We ran r2SCAN+D3(BJ) on the neutral Se self-interstitial (Se_i) in Bi3Sb3Se2Te7 (space group P1, #1) (30-atom supercell, referenced to the pure elements) and found that its defect formation energy is 1.0 eV.

When the (010) surface plane of Ti2TaNb3 (space group P-1, #2) (thickness t = 10.7 Å) is calculated with SOGGA, the calculated band gap is 0.0 eV.